CoSi2 [Fm-3m, cubic] (CaF2-type, [110] compression, all other stresses relaxed to zero) was studied in r²SCAN, where its deformation energy (0.8% compressive strain) equals 0.5 meV atom⁻¹, its deformation energy (2% compressive strain) equals 3.2 meV atom⁻¹ and its deformation energy (4% compressive strain) equals 11.9 meV atom⁻¹.